DFT results

PBEsol ΔSCF on r2SCAN+rVV10 geometries gives a Y atom (bonded to 15 C, and to O of the surface) of intact adsorbed Y(EtCp)3 on silanol-terminated SiO₂ (α-cristobalite, (101) face) with 4.9 single ≡Si–OH sites per nm² (θ = 0.61 nm⁻²) (remark: not checked against measurements; less sure for a transition metal in a compound) a core-level Y 3d5/2 binding-energy shift (relative to Y bonded to 15 C in gaseous Y(EtCp)3) of -0.32 eV.